With r2SCAN+rVV10, we obtain for a B atom (bonded to 3 Cl, and to N of the surface) of intact adsorbed BCl3 on (3NH₂ + NH₃)/AlN(0001) with one adsorbate on each top-layer Al (coverage 1.00 per nm²) (remark: the slab has an unscreened polarization field) a smallest bond length d(B–Cl) of 1.85 Å, a longest B–Cl bond of 1.89 Å, a boron–nitrogen bond distance to the surface of 1.60 Å and a height h above the top non-H atom of the adsorbate-free slab of 1.8 Å. With r2SCAN+rVV10, we obtain for a B atom (in BCl2; bonded to 2 Cl, and to 2 O of the surface) of reacted BCl3 (split into BCl2 (on Hf and O) and Cl (on Hf)) on bare monoclinic HfO2(001) (coverage 0.95 per nm²) (remark: the surface is metastable, as it has a lower form; other products may be lower) a smallest bond length d(B–Cl) of 1.91 Å, a longest B–Cl bond of 2.05 Å, a minimum B–O bond distance to the substrate of 1.40 Å, a d_max(B–O_surf) of 1.41 Å and a height h above the top non-H atom of the adsorbate-free slab of 0.4 Å.